compound, space group, theory, result
AuPClF3, Pnma, r2SCAN+rVV10, √⟨u²⟩ per Cartesian component for Au at 298 K 0.160 angstrom; √⟨u²⟩ per Cartesian component for P at 298 K 0.157 angstrom; √⟨u²⟩ per Cartesian component for Cl at 298 K 0.182 angstrom; √⟨u²⟩ per Cartesian component for F at 298 K 0.192 angstrom
Au3 O4, P21/c, r²SCAN, √⟨u²⟩ per Cartesian component for Au at 298 K 0.080 angstrom; √⟨u²⟩ per Cartesian component for O at 298 K 0.096 angstrom
delafossite AgFeO2, R-3m, r2SCAN+U, √⟨u²⟩ per Cartesian component for Ag at 298 K 0.096 angstrom; √⟨u²⟩ per Cartesian component for Fe at 298 K 0.074 angstrom; √⟨u²⟩ per Cartesian component for O at 298 K 0.078 angstrom
Ag2 Ba1 Ge2, I4/mmm, r²SCAN, √⟨u²⟩ per Cartesian component for Ba at 298 K 0.094 angstrom; √⟨u²⟩ per Cartesian component for Ag at 298 K 0.123 angstrom; √⟨u²⟩ per Cartesian component for Ge at 298 K 0.102 angstrom